Task: estimate the r2SCAN result for Fe2CuBe3 (space group P63/mmc, no. 194).
Answer: net moment 0.78 μB per atom

Task: estimate the r2SCAN result for Sc4Ir7As6 (space group Im-3m, no. 229).
Answer: energy of formation -0.84 eV per atom

Q: What does r2SCAN+U+rVV10 give for LiCd13Ti6Cl38 (space group P1)?
A: The volume is 24.1 Å³ per atom.

Task: estimate the r2SCAN+rVV10 result for NaMo2O4 (space group Pnma, no. 62).
Answer: density 6.42 g/cm³, energy above competing phases 52 meV/atom, cohesive energy 5.54 eV/atom and states at Fermi level 0.07 per eV per atom

Task: estimate the r2SCAN result for SrLaTiMoO6 (space group P21, no. 4).
Answer: net moment 0.00 μB per atom

Q: What does r2SCAN give for LiLuS2 (space group R-3m)?
A: The density is 5.26 g/cm³, the energy above competing phases is -73 meV/atom and the cohesive energy is 5.05 eV/atom.

Q: What does r2SCAN give for Tm2CO (space group C2/c, no. 15)?
A: The volume is 14.3 Å³ per atom.

Task: estimate the r2SCAN+U result for MgFeF6 (space group C2/m, no. 12).
Answer: calculated band gap 0.16 eV

Task: estimate the HSE06 result for Mg3WN4 (space group Fmm2, no. 42).
Answer: calculated least direct gap 2.57 eV, density 6.27 g/cm³ and energy above competing phases 145 meV/atom

Q: What does r2SCAN give for Rb2Li4UO6 (space group P1, no. 1) (no spin)?
A: The energy of formation is -2.37 eV per atom.

Task: estimate the PBE result for Pt3Al3Sn4 (space group Im-3m).
Answer: volume 20.5 Å³ per atom

Task: estimate the r2SCAN result for Zr2Fe3Si4 (space group Cmce, no. 64).
Answer: largest atomic moment 1.97 μB, magnetisation 0.20 T, size of the spin polarisation at Fermi level 12 % and lead of parallel spins over the best other order -5 meV per magnetic atom

Q: What does r2SCAN give for V4C3H2 (space group R-3m, no. 166)?
A: The net moment is 0.00 μB per atom.

Task: estimate the r2SCAN result for Mn7PoO12 (space group Im-3, no. 204).
Answer: density 6.28 g/cm³, energy above competing phases 100 meV/atom, cohesive energy 4.79 eV/atom and states at Fermi level 0.14 per eV per atom

Task: estimate the r2SCAN+rVV10 result for Ba3Mg3Bi4 (space group I-43d, no. 220).
Answer: density 6.53 g/cm³, energy above competing phases 187 meV/atom and cohesive energy 2.95 eV/atom

Task: estimate the r2SCAN result for RbAgTe (space group P63/mmc, no. 194).
Answer: density 5.15 g/cm³, energy above competing phases -49 meV/atom and cohesive energy 2.73 eV/atom